Computed values

* rock-salt vanadium carbide, point defect Sc_V, site fraction 1/16: PET-OMat-S (machine-learned potential) substitutional energy 0.18 eV
* ZnSr2N2 in I4/mmm, No. 139, point defect Sc_Sr, site fraction 1/10: r2SCAN meta-GGA substitutional energy -0.56 eV
* Mo4SSe7 in Pm, No. 6, point defect Cl_Se (site 5 of 7), site fraction 1/14: rev-vdW-DF2 substitutional energy 0.63 eV
* Cd2SeTe in P3m1, No. 156, point defect As_Te, site fraction 1/9: DFT (PBE) (remark: doubtful: it includes the strain energy of another functional's geometry) substitutional energy 1.57 eV
* Zn2CdS3 in R3, No. 146, point defect Cl_S (site 4 of 4), site fraction 1/12: DFT-LDA (remark: doubtful: it includes the strain energy of another functional's geometry) substitutional energy 1.46 eV
* MgO in I4/mmm, P substituting for O, under -1.2% of biaxial strain in the (001) plane, 1 in 16: DFT (PBE) substitutional energy 9.92 eV
* Sn2Si3C5 in P3m1, P substituting for C (site 5 of 5), 1 in 15: PET-OMat-S (machine-learned potential) substitutional energy 0.05 eV
* hafnium titanate in P21212, No. 18, point defect Ta_Hf, site fraction 1/4: MACE-MPA-0 (machine-learned potential) substitutional energy 1.65 eV
* Pb2Ag5O6 in P-31m, No. 162, point defect Au_Ag (3-fold site), site fraction 1/10: PET-OMAD-S (machine-learned potential) substitutional energy 0.89 eV
* GeSi2N4 in Imma, No. 74, point defect S_N (next to 1 Ge and 3 Si), site fraction 1/16: DFT (PBE) substitutional energy 3.41 eV
* CdZnTe2 in P-4m2, No. 115, point defect Hg_Zn, site fraction 1/8: DFT-LDA substitutional energy 0.48 eV
* Cd2SSe in P-4m2, No. 115, point defect I_S, doped at 1 in 8, biaxially strained by +3% in the (001) plane: MACE-MPA-0 (machine-learned potential) substitutional energy 0.41 eV
* GaSc3N4 in Pmm2, Si substituting for Ga, 1 in 4: rSCAN (remark: doubtful: it includes the strain energy of another functional's geometry) substitutional energy -0.25 eV
* BiSbSe2Te in R3m, No. 160, point defect I_Te, site fraction 1/7: rVV10 substitutional energy -0.38 eV
* Co4MoNb in F-43m, No. 216, point defect Zr_Nb, site fraction 1/4: DFT (PBEsol) substitutional energy -0.26 eV
* SnGeS4 in I41/a, No. 88, point defect Sb_Ge, site fraction 1/10: PBE+D3(BJ) substitutional energy 1.49 eV
* cadmium indate in I41/amd, No. 141, point defect Si_In, site fraction 1/8: DFT (PBEsol) (remark: doubtful: it includes the strain energy of another functional's geometry) substitutional energy -2.10 eV
* Sc2InN3 in Amm2, No. 38, point defect Pb_In (site 1 of 2), site fraction 1/4: MACE-MPA-0 (machine-learned potential) substitutional energy 1.97 eV
* MoW3Te8 in Pm, No. 6, point defect Sb_Te (site 8 of 8), site fraction 1/16: PBE+D3(BJ) substitutional energy 0.53 eV
* Al3Ag in C2/m, No. 12, point defect Pb_Al (next to 4 Ag and 8 Al), site fraction 1/27: PET-OMat-S (machine-learned potential) substitutional energy 1.08 eV
* Mo2K3O7I in P63/mmc, No. 194, point defect W_Mo, site fraction 1/4: revPBE (remark: doubtful: it includes the strain energy of another functional's geometry) substitutional energy -0.51 eV
* SnGe2SeTe2 in Cm, No. 8, point defect Bi_Te (site 1 of 2), site fraction 1/8: DFT (PBEsol) (remark: doubtful: it relaxed to a cell whose proportions differ from the given one's by over 8%) substitutional energy 0.87 eV
* BiPO5 in Cc, Ge substituting for Bi, 1 in 6: MACE-MPA-0+D3(BJ) (machine-learned potential) substitutional energy 1.02 eV
* ScBaO2I in C2/c, No. 15, point defect Te_I, site fraction 1/6: PW91 (remark: doubtful: it includes the strain energy of another functional's geometry) substitutional energy 2.21 eV